Calculated properties

Task: estimate the GGA-PBEsol result for Ti diffusing interstitially in Si (path: the lowest for long-range travel, charge 0) (remark: an unconfirmed saddle; the same calculation in r2SCAN missed its lab check).
Answer: migration volume (positive if pressure raises the barrier) 10.2 Å³, rate of change of the diffusion barrier with equibiaxial tensile strain in the (001) plane, lowest value over orientations -89 meV/%, highest slope of migration energy vs. tensile biaxial strain in the (001) plane among hop orientations -37 meV/%, lower limit over orientations of the slope of hopping barrier versus tensile strain, uniaxial loading along [110] -93 meV/% and (∂Em/∂ε)_max over orientations, uniaxial stress along [110], tension positive 10 meV/%

Task: estimate the RPBE result for O diffusing interstitially in Cu (path: the lowest for long-range travel) (remark: the same calculation in PBEsol missed its lab check).
Answer: migration volume (positive if pressure raises the barrier) 1.9 Å³, rate of change of the diffusion barrier with equibiaxial tensile strain in the (111) plane, lowest value over orientations -107 meV/%, highest slope of migration energy vs. tensile biaxial strain in the (111) plane among hop orientations 9 meV/% and strain coefficient of the migration energy under uniaxial tension along [100] -3 meV/%

Task: estimate the RPBE result for migration of the Ge_{Ir}–V_{Ir} pair in Ir (path: the lowest for long-range travel) (remark: the same calculation in PBEsol missed its lab check).
Answer: migration volume (positive if pressure raises the barrier) 2.8 Å³, rate of change of the diffusion barrier with equibiaxial tensile strain in the (111) plane, lowest value over orientations -153 meV/%, highest slope of migration energy vs. tensile biaxial strain in the (111) plane among hop orientations -29 meV/%, lower limit over orientations of the slope of hopping barrier versus tensile strain, uniaxial loading along [100] -112 meV/% and (∂Em/∂ε)_max over orientations, uniaxial stress along [100], tension positive 17 meV/%

Task: estimate the GGA-PBEsol result for Ar migration by the interstitial mechanism in C in Fd-3m (path: the lowest for long-range travel, charge 0) (remark: the same calculation in r2SCAN missed its lab check).
Answer: migration volume (positive if pressure raises the barrier) 1.0 Å³, rate of change of the diffusion barrier with equibiaxial tensile strain in the (001) plane, lowest value over orientations -129 meV/%, highest slope of migration energy vs. tensile biaxial strain in the (001) plane among hop orientations 105 meV/%, lower limit over orientations of the slope of hopping barrier versus tensile strain, uniaxial loading along [110] -284 meV/% and (∂Em/∂ε)_max over orientations, uniaxial stress along [110], tension positive 343 meV/%

Task: estimate the HSE result for migration of the Ti_{Hf}–V_{Hf} pair in monoclinic HfO2 in P21/c, #14 (path: the lowest for long-range travel along one line, charge -4) (remark: a rival form or path lies close; not checked against measurements).
Answer: migration volume (positive if pressure raises the barrier) 3.4 Å³, dE_m/dε for in-plane biaxial strain, (001) plane (ε > 0 in tension) -137 meV/% and strain coefficient of the migration energy under uniaxial tension along [100] -31 meV/%

Q: What does GGA-PBEsol give for N diffusing interstitially in Au (path: the lowest for long-range travel) (remark: this method missed its lab check)?
A: The migration volume (positive if pressure raises the barrier) is -0.1 Å³, the rate of change of the diffusion barrier with equibiaxial tensile strain in the (111) plane, lowest value over orientations is -60 meV/%, the highest slope of migration energy vs. tensile biaxial strain in the (111) plane among hop orientations is 21 meV/% and the strain coefficient of the migration energy under uniaxial tension along [100] is 0 meV/%.

Task: estimate the r²SCAN result for Ga migration by the interstitial mechanism in cubic Y2O3 in Ia-3 (path: the lowest for long-range travel, charge +1) (remark: a rival form or path lies close; not checked against measurements).
Answer: migration volume (positive if pressure raises the barrier) 5.7 Å³, rate of change of the diffusion barrier with equibiaxial tensile strain in the (001) plane, lowest value over orientations -101 meV/%, highest slope of migration energy vs. tensile biaxial strain in the (001) plane among hop orientations 15 meV/%, lower limit over orientations of the slope of hopping barrier versus tensile strain, uniaxial loading along [110] -41 meV/% and (∂Em/∂ε)_max over orientations, uniaxial stress along [110], tension positive 13 meV/%

Q: What does GGA-PBEsol give for Ga migration by the vacancy mechanism in bixbyite In2O3 in Ia-3 (path: the lowest for long-range travel, on In's site, paired with a vacancy of In, charge -3) (remark: a rival form or path lies close; not checked against measurements)?
A: The migration volume (positive if pressure raises the barrier) is -0.2 Å³, the rate of change of the diffusion barrier with equibiaxial tensile strain in the (001) plane, lowest value over orientations is -114 meV/%, the highest slope of migration energy vs. tensile biaxial strain in the (001) plane among hop orientations is 123 meV/%, the lower limit over orientations of the slope of hopping barrier versus tensile strain, uniaxial loading along [110] is -76 meV/% and the (∂Em/∂ε)_max over orientations, uniaxial stress along [110], tension positive is 90 meV/%.

Task: estimate the GGA-PBEsol result for P diffusing interstitially in CuAu-type In0.5Ga0.5As (an ordered alloy, path: the lowest for long-range travel within one plane, charge +1) (remark: a rival form or path lies close; not checked against measurements).
Answer: migration volume (positive if pressure raises the barrier) -2.8 Å³, dE_m/dε for in-plane biaxial strain, (001) plane (ε > 0 in tension) 78 meV/%, minimum strain derivative of the migration barrier over orientations, for tensile strain under uniaxial stress along [100] of the tetragonal cell 18 meV/% and max. dE_m/dε over orientations (uniaxial stress ∥ [100], tetragonal cell, tensile ε > 0) 53 meV/%

Task: estimate the r²SCAN result for N migration by the vacancy mechanism in θ-Al2O3 in C2/m (path: the lowest for long-range travel along one line, on O's site, paired with a vacancy of O, charge +1) (remark: a rival form or path lies close; not checked against measurements).
Answer: migration volume (positive if pressure raises the barrier) -2.6 Å³, dE_m/dε for in-plane biaxial strain, (001) plane (ε > 0 in tension) 173 meV/% and strain coefficient of the migration energy under uniaxial tension along [100] 271 meV/%

Q: What does HSE give for migration of the F_{O}–V_{O} pair in α-quartz GeO2 in P3121, #152 (path: the lowest for long-range travel, charge +1) (remark: a rival form or path lies close; not checked against measurements)?
A: The migration volume (positive if pressure raises the barrier) is -10.6 Å³, the dE_m/dε for in-plane biaxial strain, (001) plane (ε > 0 in tension) is 18 meV/%, the lower limit over orientations of the slope of hopping barrier versus tensile strain, uniaxial loading along [100] is -27 meV/% and the (∂Em/∂ε)_max over orientations, uniaxial stress along [100], tension positive is 41 meV/%.

Q: What does r²SCAN give for migration of the Si_{Zr}–V_{Zr} pair in baddeleyite (ZrO2) (path: the lowest for long-range travel within one plane, charge -4) (remark: a rival form or path lies close; not checked against measurements)?
A: The migration volume (positive if pressure raises the barrier) is -15.7 Å³, the dE_m/dε for in-plane biaxial strain, (001) plane (ε > 0 in tension) is 127 meV/% and the strain coefficient of the migration energy under uniaxial tension along [100] is 23 meV/%.

Task: estimate the HSE result for As migration by the interstitial mechanism in ZrSiO4 in I41/amd (path: the lowest for long-range travel along one line, charge -1) (remark: a rival form or path lies close; not checked against measurements).
Answer: migration volume (positive if pressure raises the barrier) 2.7 Å³, dE_m/dε for in-plane biaxial strain, (001) plane (ε > 0 in tension) -88 meV/% and strain coefficient of the migration energy under uniaxial tension along [100] -42 meV/%

Task: estimate the r²SCAN result for B diffusing interstitially in GaN (path: the lowest for long-range travel within one plane, charge +1) (remark: a rival form or path lies close; not checked against measurements).
Answer: migration volume (positive if pressure raises the barrier) -4.9 Å³, dE_m/dε for in-plane biaxial strain, (001) plane (ε > 0 in tension) 273 meV/%, lower limit over orientations of the slope of hopping barrier versus tensile strain, uniaxial loading along [100] 52 meV/% and (∂Em/∂ε)_max over orientations, uniaxial stress along [100], tension positive 173 meV/%

Task: estimate the r²SCAN result for migration of the As_{P}–V_{P} pair in InP (path: the lowest for long-range travel, charge +1) (remark: a rival form or path lies close; this method missed its lab check).
Answer: migration volume (positive if pressure raises the barrier) 9.8 Å³, rate of change of the diffusion barrier with equibiaxial tensile strain in the (001) plane, lowest value over orientations -149 meV/%, highest slope of migration energy vs. tensile biaxial strain in the (001) plane among hop orientations 131 meV/%, lower limit over orientations of the slope of hopping barrier versus tensile strain, uniaxial loading along [110] -108 meV/% and (∂Em/∂ε)_max over orientations, uniaxial stress along [110], tension positive 71 meV/%

Task: estimate the HSE result for Zn diffusing interstitially in AlN (path: the lowest for long-range travel within one plane, charge 0) (remark: a rival form or path lies close; not checked against measurements).
Answer: migration volume (positive if pressure raises the barrier) 1.6 Å³, dE_m/dε for in-plane biaxial strain, (001) plane (ε > 0 in tension) 17 meV/%, lower limit over orientations of the slope of hopping barrier versus tensile strain, uniaxial loading along [100] -5 meV/% and (∂Em/∂ε)_max over orientations, uniaxial stress along [100], tension positive 28 meV/%

Q: What does r²SCAN give for migration of the Si_{Zn}–V_{Zn} pair in ZnO (path: the lowest for long-range travel within one plane, charge 0) (remark: a rival form or path lies close; not checked against measurements)?
A: The migration volume (positive if pressure raises the barrier) is -3.0 Å³, the dE_m/dε for in-plane biaxial strain, (001) plane (ε > 0 in tension) is 12 meV/%, the lower limit over orientations of the slope of hopping barrier versus tensile strain, uniaxial loading along [100] is -10 meV/% and the (∂Em/∂ε)_max over orientations, uniaxial stress along [100], tension positive is 25 meV/%.

Q: What does GGA-PBEsol give for B diffusing interstitially in Ge (path: the lowest for long-range travel, charge +1) (remark: a rival form or path lies close; the same calculation in r2SCAN missed its lab check)?
A: The migration volume (positive if pressure raises the barrier) is 1.3 Å³, the dE_m/dε for in-plane biaxial strain, (001) plane (ε > 0 in tension) is -6 meV/%, the lower limit over orientations of the slope of hopping barrier versus tensile strain, uniaxial loading along [110] is -24 meV/% and the (∂Em/∂ε)_max over orientations, uniaxial stress along [110], tension positive is 18 meV/%.

Q: What does RPBE give for migration of the W_{Al}–V_{Al} pair in Al (path: the lowest for long-range travel) (remark: the same calculation in PBEsol missed its lab check)?
A: The migration volume (positive if pressure raises the barrier) is 3.9 Å³, the rate of change of the diffusion barrier with equibiaxial tensile strain in the (111) plane, lowest value over orientations is -53 meV/%, the highest slope of migration energy vs. tensile biaxial strain in the (111) plane among hop orientations is 13 meV/%, the lower limit over orientations of the slope of hopping barrier versus tensile strain, uniaxial loading along [100] is -81 meV/% and the (∂Em/∂ε)_max over orientations, uniaxial stress along [100], tension positive is 32 meV/%.

Q: What does HSE give for migration of the B_{Sc}–V_{Sc} pair in cubic Sc2O3 (path: the lowest for long-range travel, charge -3) (remark: a rival form or path lies close; not checked against measurements)?
A: The migration volume (positive if pressure raises the barrier) is -0.2 Å³, the rate of change of the diffusion barrier with equibiaxial tensile strain in the (001) plane, lowest value over orientations is -139 meV/%, the highest slope of migration energy vs. tensile biaxial strain in the (001) plane among hop orientations is 204 meV/%, the lower limit over orientations of the slope of hopping barrier versus tensile strain, uniaxial loading along [110] is -63 meV/% and the (∂Em/∂ε)_max over orientations, uniaxial stress along [110], tension positive is 107 meV/%.

Q: What does RPBE give for migration of the Mn_{Ta}–V_{Ta} pair in alpha-Ta (path: the lowest for long-range travel) (remark: the same calculation in PBEsol missed its lab check)?
A: The migration volume (positive if pressure raises the barrier) is 4.7 Å³, the rate of change of the diffusion barrier with equibiaxial tensile strain in the (110) plane, lowest value over orientations is -56 meV/%, the highest slope of migration energy vs. tensile biaxial strain in the (110) plane among hop orientations is -52 meV/% and the strain coefficient of the migration energy under uniaxial tension along [100] is -13 meV/%.

Task: estimate the r²SCAN result for migration of the Si_{Ga}–V_{Ga} pair in monoclinic Ga2O3 (path: the lowest for long-range travel within one plane, charge -2) (remark: depends on the cell's size; a rival form or path lies close; not checked against measurements).
Answer: migration volume (positive if pressure raises the barrier) 3.4 Å³, dE_m/dε for in-plane biaxial strain, (001) plane (ε > 0 in tension) -134 meV/% and strain coefficient of the migration energy under uniaxial tension along [100] 19 meV/%

Task: estimate the r²SCAN result for migration of the Ag_{Ru}–V_{Ru} pair in Ru (path: the lowest for long-range travel) (remark: a rival form or path lies close; the same calculation in PBEsol missed its lab check).
Answer: migration volume (positive if pressure raises the barrier) 2.7 Å³, dE_m/dε for in-plane biaxial strain, (001) plane (ε > 0 in tension) -104 meV/%, lower limit over orientations of the slope of hopping barrier versus tensile strain, uniaxial loading along [100] -72 meV/% and (∂Em/∂ε)_max over orientations, uniaxial stress along [100], tension positive 8 meV/%

Task: estimate the r²SCAN result for migration of the Co_{Rh}–V_{Rh} pair in Rh (path: the lowest for long-range travel) (remark: the same calculation in PBEsol missed its lab check).
Answer: migration volume (positive if pressure raises the barrier) 2.1 Å³, rate of change of the diffusion barrier with equibiaxial tensile strain in the (111) plane, lowest value over orientations -74 meV/%, highest slope of migration energy vs. tensile biaxial strain in the (111) plane among hop orientations -35 meV/%, lower limit over orientations of the slope of hopping barrier versus tensile strain, uniaxial loading along [100] -96 meV/% and (∂Em/∂ε)_max over orientations, uniaxial stress along [100], tension positive 27 meV/%